Computed values

r²SCAN, of the electrons alone, at long wavelengths run on benitoite-type BaSi₄O₉ finished: linear birefringence = 0.025, refraction index = 1.660